Calculated properties

We ran r2SCAN's bands with HSE06's correction to the gap (without spin-orbit coupling) on K2AuBi (Cmcm) (temperature: 600, doping: 19) and found that its calculated bandgap used in the calculation (negative if the bands overlap) is 1.45 eV.
We ran r2SCAN on BiHg<sub>2</sub>Cl<sub>5</sub> (#26) and found that its density is 5.06 g/cm³, its energy above the convex hull of competing phases is 79 meV/atom and its atomisation energy per atom is 2.06 eV/atom.